Formula	Space group	Method	Result
TlRuO4Cl	#12	r²SCAN+rVV10	hole effective mass at 22° from the normal to the ab plane 2.5 m_0; hole effective mass along [010] 2.7 m_0; hole mass 5° off [10−1] 3.9 m_0
AcHF4	#63	r²SCAN	effective hole mass along the crystallographic c axis 4.2 m_0; a-axis hole effective mass 4.5 m_0; hole effective mass along [010] 26 m_0
sodium barium copper oxide NaBa2Cu3O6	#69	r²SCAN	hole effective mass along [010] 13 m_0
Tm(SeO3)Cl	#62	r²SCAN	a-axis hole effective mass 2.5 m_0; effective hole mass along the crystallographic c axis 3.3 m_0; hole effective mass along [010] 8.0 m_0
Na3Bi2NpTe6	C2/m	r²SCAN+rVV10	out-of-plane hole effective mass (⊥ ab) 5.7 m_0; hole effective mass along [010] 11 m_0; a-axis hole effective mass 32 m_0
thallium yttrium copper fluoride TlYCu2F8	#97	r²SCAN	effective mass of holes in the a–b plane 8.7 m_0; effective hole mass along the crystallographic c axis 14 m_0
Cd5(AsO4)3Cl	#176	r²SCAN	effective hole mass along the crystallographic c axis 0.48 m_0
CdSbP	#5	r²SCAN+rVV10	m_h at 6° to [001] 0.062 m_0; m_h* (6° from a*) 0.78 m_0; hole effective mass along [010] 3.4 m_0